HSE06 gives Au diffusing interstitially in A-La2O3 (path: the lowest for long-range travel within one plane, charge +1) (remark: a rival form or path lies close; not checked against measurements) a ΔP_min, lowest principal value of the transition-state elastic dipole tensor less the orientational average of the ground-state one (P > 0 for expansion) of -6.1 eV, an intermediate principal value of the saddle-point elastic dipole tensor relative to the orientation-averaged ground state (positive = expansive) of -4.5 eV and a max. principal value of the migration dipole tensor, transition state minus orientational average of the ground state (> 0 for expansion) of -2.1 eV.
PBEsol on HSE06 geometries gives the C–Cl complex (C_Si–Cl_C) in 4H-SiC (4H polytype, charge 0, spin 1/2, on the hexagonal site of C and the quasi-cubic site of Si, about Cs symmetry, nucleus: Si with 3 C at 1.83 Å, 1 Cl at 2.51 Å and 2 Si at 2.64 to 2.65 Å, with the most spin) an atomic spin population (Voronoi partitioning) of 0.272 electrons.
HISS predicts that an O vacancy with added NH near the interface of SiO2 on Si0.75Ge0.25(001) strained to Si (0.3 Å from interface 1 on the Si0.75Ge0.25 side) (remark: one site in one model; not checked against measurements) has a ΔE_pass vs. N2 and H2 molecules, Fermi level at the Si0.75Ge0.25 midgap (exothermic < 0) of -2.95 eV and a passivation reaction energy (negative if exothermic) from NH3, releasing H2 (Fermi level at mid-gap of Si0.75Ge0.25) of -1.72 eV.
transition-state theory with Eckart tunneling on PW6B95-D3(BJ)//ωB97X-D3(BJ) gives the gas-phase abstraction GeH4 + NH2 → GeH3 + NH3 a log10 of the high-pressure-limit rate constant (cm³ molecule⁻¹ s⁻¹) at 100 °C of -12.0, a log10 of the high-pressure-limit rate constant (cm³ molecule⁻¹ s⁻¹) at 200 °C of -11.8, a log10 of the high-pressure-limit rate constant (cm³ molecule⁻¹ s⁻¹) at 300 °C of -11.6 and a log10 of the high-pressure-limit rate constant (cm³ molecule⁻¹ s⁻¹) at 400 °C of -11.4.
r2SCAN+rVV10 predicts that a polar o-phase (Pca21) HfO2 (011) film with 8 layers of metal ions and vacuum on both sides (c-axis polarization, 37 Å² cell, 1 H2O added to each surface, 1 H⁺ relocated from the positively poled to the negatively poled surface) (remark: not checked against measurements; the bare film is only metastable) has a reaction energy ΔE_rxn for H2O uptake (per cell, bare-film reference, negative if downhill) of -4.929 eV.
LDA gives a perovskite BaTiO3 supercell of 8 formula units with 2 Ba replaced by Na and 1 O removed (cell relaxed to zero stress, most favorable configuration found, in space group Pm, pseudocubic coordinate system with a ≤ b ≤ c) (remark: the same calculation in PBEsol on the r2SCAN+rVV10 structure missed its lab check) an a-axis high-frequency permittivity ε∞ of 6.30, a high-frequency dielectric constant along b of 5.78 and a clamped-ion dielectric constant in the c direction of 5.85.
HSE06 gives Al on the N site in wurtzite AlN (spin state with total moment 0 μB for defect charge +4 and 1 μB for defect charge +3) (remark: the same atoms are lower as another defect; one charge is never the lowest (negative U); an unsure charge correction) a mass-weighted lattice relaxation ΔQ between the +4 and +3 charge states of 5.12 amu^½ Å and a largest atomic displacement between the +4 and +3 charge states of 0.75 angstrom.
r²SCAN predicts that an O atom (bonded to 2 In and 1 Zn; 3.08 Å from the defect) at an O vacancy holding two H (charge 0; as two H on metals; the missing O was bonded to 2 In and 1 Ga; nearest metals In at 1.8 Å, In at 2.1 Å, Ga at 2.9 Å, In at 3.2 Å and In at 3.5 Å) in amorphous In-Ga-Zn oxide (In:Ga:Zn = 10:1:1) (remark: not checked against measurements; a learned potential made the glass; with the core hole its sign may differ) has an initial-state O 1s core-level binding energy shift relative to the O average in the defect-free film of -0.25 eV and an O 1s binding energy shift without final-state effects, relative to the same atom in the absence of the defect of 0.00 eV.
r²SCAN gives Ga diffusion via vacancies in cubic niobium carbide (NbC) (space group Fm-3m) (substitutional on the C site, paired with V_C) (remark: this method missed its lab check) an Ea for diffusion at constant cv of 2.72 eV.
rev-vdW-DF2//r2SCAN+rVV10 predicts that the reaction GaCl3(g) → GaCl2* + Cl* (dissociative adsorption; GaCl2 goes to the P atom and Cl to the In atom) at two bonded surface atoms (bare In and bare P) on (2×2) reconstruction of clean InP(111)A (1.80 nm² supercell) (remark: not checked against measurements) has an adsorption energy before reaction (negative if bound) of -1.87 eV and an E(product, best site found) − E(separated reactants) of -0.36 eV.
one-shot HSE06 on r2SCAN+rVV10 orbitals and geometries gives a suspended 4-cation-layer-thick TiO2 membrane cut parallel to the (101) plane of anatase (I41/amd) (2×1 surface cell, 1 × (3 oxygen atoms replaced by 2 nitrogen atoms) on each face per 39 Å² cell) (remark: not checked against measurements; these methods wrongly put other TiO2 phases below rutile) an energy referenced to the bulk rutile-type (P42/mnm) phase and free NH3 and H2O molecules at 0 K of 669.8 meV per cation and a parent-crystal energy referenced to the bulk P42/mnm rutile phase of -90.5 meV per cation.
DD-RSH-CAM gives interstitial W in BiSbTe3 (space group P2/m) (an ordered alloy) a d_min(W–Te), q = +3 of 2.79 angstrom, a d_min(W–Sb), q = +2 of 2.76 angstrom and a d_min(W–Te), q = 0 of 2.45 angstrom.
r2SCAN+rVV10 gives the etch step (*Si)2(*SiF)SiF + F(g) → (*Si)(*SiF)SiF2 + *Si• (F• breaking the Si-Si back bond) on Si(100)-(2×1), with one F on each dimer atom (1.18 nm² cell) (remark: the path was followed in a higher electronic state) a ZPE correction to the reaction energy (separated reactants → product) of 0.06 eV.
harmonic transition-state theory on optB88-vdW//rev-vdW-DF2 gives CN* -> C* + N* on Al-terminated NiAl(100) (remark: the same calculation in rev-vdW-DF2 missed its lab check on barriers) a log10 of the rate constant of the forward reaction in s⁻¹ at 200 °C of -3.9, a log10 of the rate constant of the forward reaction in s⁻¹ at 300 °C of -1.0, a log10 of the rate constant of the forward reaction in s⁻¹ at 400 °C of 1.1 and a log10 kb (s⁻¹ per site, unit coverages) at 300 °C of -11.5.
HSE06 ΔSCF on r2SCAN geometries predicts that In on Ga's site next to a vacancy of Ga in wurtzite GaN (space group P63mc) (charge -3, atom: N with 2 Ga at 1.84 Å and 1 In at 2.03 Å, 2.0 Å from the defect) (remark: such values missed their lab check) has a N 1s BE shift vs. pristine crystal of -2.71 eV.
PBEsol on rescaled r2SCAN geometries gives P at a vacancy trap on the O sublattice of tetragonal iridium oxide (IrO2) (space group P4_2/mnm) (P with 3 Ir and 1 O neighbors, incl. vacancy formation, μ_P from PH3 with H2 released, μ_O from pure O) (remark: not checked against measurements) a solution energy without ZPE correction of 2.74 eV and a ZPE-corrected solution energy (ZPE from r2SCAN) of 2.60 eV.